Simulation summary

## NiRb3H6 [#225]
PBEsol results
ΔH_f: -0.16 eV atom⁻¹

## ZnV3 [#221]
AM05 results
V/N: 13.0 Å³/atom